Computed values

Crystal & Symmetry & Method & Remark & Mixing enthalpy with respect to Fm-3m NbC and Fm-3m NbN [meV/atom] \\
\hline
cubic C3NNb4 & Pm-3m, no. 221 & MACE-MPA-0 (machine-learned potential) & doubtful: the cell and its end members may not have kept one structure & -19.85 \\